1. germanium monohydride [R-3m, No. 166], at the lattice parameters of SiH: PBE0 calculated band gap 3.06 eV
2. Zr2AuZn [P4/mmm, No. 123]: DFT-r2SCAN V/N 19.0 Å³/atom
3. NiCo2In3 [P4/mmm]: rVV10 calculated band gap 0.00 eV
4. Cu2In4SbAsTe4 [C222, No. 21]: DFT-HSE06 heat of formation -0.38 eV atom⁻¹